ωB97M-V/C-PCM//B3LYP-D4 with no outer waters and a literature proton hydration energy gives the aqueous equilibrium [Y(NH3)(H2O)7]³⁺ ⇌ [Y(NH3)(OH)(H2O)6]²⁺ + H⁺ (remark: the same calculation in ωB97M-V/SMD missed its lab check) a pKa at 25 °C of 2.3.
HSE06 predicts that Fe(Ga) in β-gallium sesquioxide in C2/m, #12 (4i Wyckoff site, 6 O neighbours, mean distance 2.00 Å) (remark: this method missed its lab check on levels) has an emission width at 300 K (hole capture at charge -1) of 0.66 eV.